Computed values

Formula	Case	Functional	Remark	Result
initially bare Cu(100), after adsorbing 15.8 Br per nm²	reaction Br(g) → Br(surface), 1.01 nm² cell	r²SCAN+rVV10	this method missed its lab check; a rebuilt layer, which a real surface needn't reach	coverage-averaged reaction energy, 0 → this coverage -2.57 eV
initially clean Ni(110) after adsorption of 1.5 H atoms per nm²	reaction H(g) → H(surface), surface area of 0.68 nm² per cell	r²SCAN+rVV10	this method missed its lab check; its electronic state is in doubt	coverage-averaged reaction energy, 0 → this coverage -2.81 eV
initially clean m-HfO2(-111) after O → 2 Br exchange at 3.1 O sites per nm²	reaction O(surface) + 2 HBr(g) → 2 Br(surface) + H2O(g), surface area of 1.31 nm² per cell	HSE06//r²SCAN+rVV10	not checked against measurements	coverage-averaged reaction energy, 0 → this coverage -1.42 eV; avg. reaction energy, initial coverage 1.5 nm⁻², final coverage as stated -0.89 eV
Si(100) slab with Cl surface coverage of 10.2 atoms per square nanometre, built from the bare p(2×2) surface with buckled dimers	reaction 1/2 Cl2(g) → Cl(surface), surface area of 1.18 nm² per cell	rev-vdW-DF2//r²SCAN+rVV10	r2SCAN+rVV10 missed its lab check on metals; a rebuilt layer, which a real surface needn't reach	coverage-averaged reaction energy, 0 → this coverage -2.18 eV; avg. reaction energy, initial coverage 8.5 nm⁻², final coverage as stated -1.73 eV
4H-SiC(0001), with one H on each top Si atom, after adsorbing 1.0 O per nm²	reaction O(g) → O(surface), 0.98 nm² cell	RPBE//r²SCAN+rVV10	r2SCAN+rVV10 missed its lab check on metals; on the hexagonally stacked one of this polytype's two terraces	coverage-averaged reaction energy, 0 → this coverage -5.86 eV
initially clean Al(110) after adsorption of 13.3 O atoms per nm²	reaction 1/2 O2(g) → O(surface), surface area of 0.90 nm² per cell	RPBE//r²SCAN+rVV10	r2SCAN+rVV10 missed its lab check; a rebuilt layer, which a real surface needn't reach	coverage-averaged reaction energy, 0 → this coverage -4.25 eV; avg. reaction energy, initial coverage 8.9 nm⁻², final coverage as stated -4.57 eV
HF-modified α-Al2O3(0001) (15.3 molecules/nm² adsorbed on the bare surface)	reaction HF(g) → HF(surface, split or whole), surface area of 1.37 nm² per cell	HSE06//r²SCAN+rVV10	not checked against measurements; a rebuilt layer, which a real surface needn't reach	coverage-averaged reaction energy, 0 → this coverage -1.42 eV; avg. reaction energy, initial coverage 10.2 nm⁻², final coverage as stated -0.91 eV
rearranged OH-bearing amorphous SiO2 slab with 4.1 Cl atoms per nm² in place of OH	reaction OH(surface) + 1/2 Cl2(g) → Cl(surface) + 1/2 O2(g) + 1/2 H2(g), surface area of 1.45 nm² per cell	RPBE//r²SCAN+rVV10	not checked against measurements; a rebuilt layer, which a real surface needn't reach; one patch of a glass that a learned potential made	coverage-averaged reaction energy, 0 → this coverage 1.67 eV
initially clean Ru(0001) after adsorption of 15.9 S atoms per nm²	reaction S(g) → S(surface), surface area of 0.76 nm² per cell	r²SCAN+rVV10	this method missed its lab check; a rebuilt layer, which a real surface needn't reach	coverage-averaged reaction energy, 0 → this coverage -4.50 eV
previously adsorbate-free (-111) face of monoclinic-phase ZrO2 in which 3.0 oxygen atoms per nm² have been exchanged for sulfur	reaction O(surface) + 1/2 S2(g) → S(surface) + 1/2 O2(g), surface area of 1.33 nm² per cell	HSE06//r²SCAN+rVV10	not checked against measurements	coverage-averaged reaction energy, 0 → this coverage 1.44 eV
initially bare wurtzite ZnO(10-10) with 6.0 × 10¹⁴ O cm⁻² each replaced by 2 F	reaction O(surface) + 2 HF(g) → 2 F(surface) + H2O(g), surface area of 1.34 nm² per cell	RPBE//r²SCAN+rVV10	not checked against measurements	coverage-averaged reaction energy, 0 → this coverage -1.49 eV; avg. reaction energy, initial coverage 4.5 nm⁻², final coverage as stated -2.27 eV
initially clean rutile SnO2(110) with 3.1 adsorbed HCl molecules per nm²	reaction HCl(g) → HCl(surface, split or whole), surface area of 1.29 nm² per cell	r²SCAN+rVV10	not checked against measurements; sensitive to the slab's thickness	coverage-averaged reaction energy, 0 → this coverage -2.35 eV; avg. reaction energy, initial coverage 2.3 nm⁻², final coverage as stated -2.02 eV